Se on C's site in C (Fd-3m) (charge +2) was studied in r²SCAN, where its distance from Se to C (the 4 nearest C) equals 1.78 Å and its stretching force constant between Se and C (the 4 nearest C) equals 23.5 eV/Å².